Calculated properties

- Co2Pt2Cu [Imm2], (010) surface, 7.2 Å film: hybrid DFT (HSE06) mean density of states in a window of roughly ±0.2 eV centred on EF 0.357 states/eV per atom, spin polarisation near the Fermi level -24.01 %, highest spin magnetic moment among all atomic sites 2.331 Bohr magnetons
- rhombohedral V3Cr3Ge2 [R32], (10-10) surface, 5.6 Å film: DFT (PBEsol) (remark: doubtful) ⟨dNN⟩ 2.336 Å, film thickness (nucleus to nucleus) 4.461 Å, shortest interatomic distance d_min 2.127 Å